First-principles data

We ran r2SCAN on a Ga atom (bonded to 4 O; 3.68 Å from the defect) at an O vacancy holding one H (charge -1; as H on metal; the missing O was bonded to 1 In and 2 Ga; nearest metals Ga at 1.6 Å, Ga at 2.0 Å, In at 2.2 Å, Ga at 3.3 Å and Ga at 3.3 Å) in a-InGaO (In:Ga = 1:5) (remark: such values missed their lab check; a learned potential made the glass; metals trap two of the electrons, and in HSE06 such forms are almost never as stable as charge +1) and found that its quadrupole coupling C_Q of ⁷¹Ga is 21.9 MHz and its field-gradient asymmetry η is 0.86. When a Ga atom (bonded to 4 O; to 5 O without the defect; 2.49 Å from the defect) at an O vacancy holding one H (charge +1; as H on metal; the missing O was bonded to 2 Ga and 1 Zn; nearest metals Ga at 1.9 Å, Zn at 2.0 Å, Ga at 2.5 Å, Ga at 2.5 Å and Zn at 3.5 Å) in a-GaZnO (Ga:Zn = 2:1) is calculated with HSE06 on r2SCAN geometries (remark: such values missed their lab check; a learned potential made the glass; includes a lasting rearrangement of the glass), the quadrupole coupling C_Q of ⁷¹Ga is -20.3 MHz. When a Ga atom (bonded to 4 O; to 5 O without the defect; 3.78 Å from the defect) at an O vacancy (charge +2; the missing O was bonded to 3 In and 1 Zn; nearest metals Zn at 2.4 Å, In at 2.4 Å, In at 2.5 Å, In at 2.7 Å and In at 2.9 Å) in amorphous In-Ga-Zn oxide (In:Ga:Zn = 1:3:6) is calculated with r2SCAN (remark: such values missed their lab check; a learned potential made the glass; includes a lasting rearrangement of the glass), the quadrupole coupling C_Q of ⁷¹Ga is 20.5 MHz and the field-gradient asymmetry η is 0.39. We ran LAK on r2SCAN geometries on a Ga atom (bonded to 4 O; 2.61 Å from the defect) at an O vacancy (charge +2; the missing O was bonded to 2 In and 1 Ga; nearest metals In at 2.3 Å, Ga at 2.6 Å, In at 2.8 Å, Zn at 3.0 Å and In at 3.8 Å) in amorphous In-Ga-Zn oxide (In:Ga:Zn = 4:1:1) (remark: such values missed their lab check; a learned potential made the glass) and found that its quadrupole coupling C_Q of ⁷¹Ga is 27.1 MHz. We ran LAK on r2SCAN geometries on a Ga atom (bonded to 5 O at 1.84 to 2.15 Å) in In-Ga-Zn oxide (amorphous, 2:3:1 metal atomic ratio) (pristine, quenched model 5) (remark: such values missed their lab check; a learned potential made the glass) and found that its quadrupole coupling C_Q of ⁷¹Ga is -21.9 MHz. We ran r2SCAN with semicore states on a Ga atom (bonded to 5 O at 1.88 to 2.06 Å) in In-Ga-Zn oxide (amorphous, 2:1:2 metal atomic ratio) (pristine, quenched model 7) (remark: such values missed their lab check; a learned potential made the glass) and found that its quadrupole coupling C_Q of ⁷¹Ga is -17.9 MHz. When a Ga atom (bonded to 4 O; 3.49 Å from the defect) at interstitial H (charge +1; as a hydroxyl; nearest metals Ga at 2.4 Å, Ga at 2.4 Å, Ga at 2.6 Å, Ga at 2.7 Å and Ga at 3.4 Å) in Ga₂O₃ in the amorphous phase is calculated with HSE06 on r2SCAN geometries (remark: such values missed their lab check; a learned potential made the glass), the quadrupole coupling C_Q of ⁷¹Ga is 27.4 MHz. We ran HSE06 on r2SCAN geometries on a Ga atom (bonded to 5 O; 3.11 Å from the defect) at interstitial H (charge -1; as H on metal; nearest metals Ga at 1.5 Å, Ga at 1.9 Å, Ga at 2.8 Å, In at 3.0 Å and Ga at 3.1 Å) in amorphous In-Ga oxide (In:Ga = 1:2) (remark: such values missed their lab check; a learned potential made the glass; usually not the lowest form at this charge) and found that its quadrupole coupling C_Q of ⁷¹Ga is -19.0 MHz. When a Ga atom (bonded to 4 O; 3.52 Å from the defect) at an O vacancy with one H 3.6 Å away (charge -1; as H on metal; the missing O was bonded to 1 Ga and 3 Zn; the metals nearest to the vacant site are Zn at 1.2 Å, Ga at 1.6 Å, Zn at 2.4 Å, Ga at 3.0 Å and Ga at 3.5 Å) in amorphous In-Ga-Zn oxide (In:Ga:Zn = 1:3:2) is calculated with HSE06 on r2SCAN geometries (remark: such values missed their lab check; a learned potential made the glass; metals trap two of the electrons, and in HSE06 such forms are almost never as stable as charge +1), the quadrupole coupling C_Q of ⁷¹Ga is 21.2 MHz. When a Ga atom (bonded to 5 O; 3.76 Å from the defect) at an O vacancy (charge 0; the missing O was bonded to 3 In and 1 Ga; nearest metals In at 1.8 Å, In at 2.0 Å, Ga at 2.1 Å, In at 2.7 Å and Ga at 3.7 Å) in amorphous In-Ga oxide (In:Ga = 3:1) is calculated with LAK on r2SCAN geometries (remark: such values missed their lab check; a learned potential made the glass; it may ionize in a larger cell), the quadrupole coupling C_Q of ⁷¹Ga is 9.1 MHz. When a Ga atom (bonded to 4 O; 2.98 Å from the defect) at interstitial H (charge -1; as H on metal; nearest metals Ga at 1.5 Å, Zn at 2.2 Å, Ga at 2.7 Å, Ga at 3.0 Å and Ga at 3.3 Å) in a-GaZnO (Ga:Zn = 5:1) is calculated with LAK on r2SCAN geometries (remark: such values missed their lab check; a learned potential made the glass; usually not the lowest form at this charge; includes a lasting rearrangement of the glass), the quadrupole coupling C_Q of ⁷¹Ga is -17.5 MHz. We ran LAK on r2SCAN geometries on a Ga atom (bonded to 4 O; 2.68 Å from the defect) at interstitial H (charge -1; as a hydroxyl; nearest metals In at 2.6 Å, In at 2.6 Å, In at 2.6 Å, Ga at 2.7 Å and Zn at 2.9 Å) in amorphous In-Ga-Zn oxide (In:Ga:Zn = 5:1:6) (remark: such values missed their lab check; a learned potential made the glass; it may ionize in a larger cell; metals trap two of the electrons, and in HSE06 such forms are almost never as stable as charge +1; includes a lasting rearrangement of the glass) and found that its quadrupole coupling C_Q of ⁷¹Ga is 20.5 MHz.